formula	space group	measured	functional	result
MoTl2Se4	I-42m	-	r2SCAN	ΔH_f -0.48 eV/atom
LiSi	I41/a	density = 1.852 g/cm³	r2SCAN	calculated density 1.87 g/cm³; energy relative to the most stable decomposition products -8 meV per atom; energy of cohesion 3.33 eV/atom; Fermi-level density of states 0.01 per eV per atom
HfMg6O8	Fm-3m	-	HSE06	computed direct band gap 6.23 eV
NaTaO2	R3m	-	r2SCAN	hydrostatic piezoelectric coefficient d_h 0.4 pC/N; algebraically smallest principal piezoelectric strain constant under a polar-axis field -0.2 pC/N; max. piezoelectric shear coefficient d_shear 3.7 pC/N; k²_max (thickness-shear mode) 0.7 %
CeLi2S3	Cmmm	-	the Bethe-Salpeter equation (on r2SCAN's bands)	total oscillator strength of the first bright excitonic transition 0.40 per nm³; E(S_1) − E(T_1) 68.1 meV; Bethe-Salpeter binding energy E_b of the first singlet exciton 0.405 eV; E(first bright exciton) − E(S_1) 59 meV
TlCNO	Ima2	-	r2SCAN+rVV10	volume 17.1 Å³/atom
rock-salt BaO	-	-	r2SCAN with spin-orbit coupling	valence-band-edge valley splitting calculated with r²SCAN 0.000 meV
Ta2CaH6	I4/mmm	-	r2SCAN	net spin moment 0.00 Bohr magnetons per atom
cubic perovskite CoCaH3	-	-	PBEsol	largest atomic magnetic moment 0.95 Bohr magnetons; J_s 0.00 T; energy change from FM to the most stable non-FM ordering -29 meV per magnetic atom
NbLiSiAs	P4/nmm	-	isotropic Eliashberg theory in PBEsol	isotropic Eliashberg T_c 0.3 K
CaK2I2F2	I4/mmm	-	optB86b-vdW	ΔH_f -2.52 eV/atom
Li6CuSi2	P-3m1	-	r2SCAN	ΔH_f -0.12 eV/atom
SnPb2Sr	P3m1	-	r2SCAN	width of the energy window where the principal components of Re ε differ in sign 0.00 eV; metric chroma (C*) 1; CIE L* 90; a* 1; b* 1; minimum plasma energy over polarizations 2.64 eV
Zr2VO5(PO4)	Aem2	-	r2SCAN	low-frequency dielectric constant 13.0
TiP-type ZrAs	P6_3/mmc	-	r2SCAN	net spin moment 0.00 Bohr magnetons per atom
SrHF	F-43m	-	the Bethe-Salpeter equation (on r2SCAN's bands)	Bethe-Salpeter binding energy E_b of the first singlet exciton 1.709 eV; E(first bright exciton) − E(S_1) 0.000 meV; offset above S_1 of the lowest singlet exciton that is not optically dark 0.000 meV; total oscillator strength of the first bright excitonic transition 6.35 per nm³; lowest bright exciton oscillator strength for optimally polarised light 6.3 per nm³; E(S_1) − E(T_1) 442.9 meV
CBrCl3	R3m	-	rev-vdW-DF2	calculated density 2.31 g/cm³; energy relative to the most stable decomposition products 83 meV per atom
Hg3PoF6	P1	-	optB86b-vdW	volume 20.1 Å³/atom
LuCdCBr	P-3m1	-	r2SCAN+D4	volume 20.0 Å³/atom
AlCdZr3	Cmcm	-	r2SCAN	ΔH_f -0.28 eV/atom
CuGeBO4	I-4	-	r2SCAN	ΔH_f -1.70 eV/atom
AgLaSiS4	I-4	-	at 0 K, r2SCAN+rVV10	largest clamped electro-optic coefficient 3.11 pm/V; largest product of refractive index cubed and clamped Pockels coefficient 50.1 pm/V; maximum clamped electro-optic figure of merit n³r/ε (ε along the field) 3.57 pm/V
InPd2Sr2	C2/c	-	r2SCAN, for the best-conducting or the mean polarisation	lowest plasmon excitation energy (polarization-averaged or polarized along the best-conducting direction) 6.85 eV
TlMg3Sr	I4mm	-	r2SCAN	flat-surface absorptance averaged over the solar spectrum 32 %; negative of the ratio of the real to the imaginary part of the permittivity at 300 nm 1.35; optical reflectance for 300 nm light 65 %; light transmittance τ_v of a layer of thickness 10 nm under daylight illumination 34 %